{"compound": "diamond cubic silicon", "system": "oxygen interstitial complexed with a substitutional aluminum dopant (Oᵢ–Al_Si), charge 0, spin 1/2, about Cs symmetry, nucleus: Si with 4 Si at 2.36 to 2.37 Å, 3.66 Å from the atom with the most spin, mean of 2 alike", "method": "PBEsol on HSE06 geometries", "remark": "this charge is never the stable one; probably depends on the cell's size; sensitive to the k-mesh; the isotropic part lacks core polarization", "isotropic HFCC of ²⁹Si [MHz]": -4.12, "²⁹Si dipolar hyperfine coupling T (A∥ = a_iso + 2T) [MHz]": -2.62}